Computed values

formula & symmetry & system & method & remark & E_vac − EF [eV] \\
\hline
inverse trirutile Cr2WO6 & P42/mnm & (100) surface, 4.6 Å film & DFT-PBEsol & not the ground state & 5.18 \\
PdSr3Ba2 & Immm & (1 0 0)-oriented surface, 6.6 Å thick & DFT-PBEsol & - & 2.58 \\
TiTaCu & P4/nmm & (100) surface, 4.8 Å film & optB88-vdW & - & 3.77 \\
Ni2WTiSi2 & P21/m & (0 1 0)-oriented surface, 3.6 Å thick & GAM & - & 4.42 \\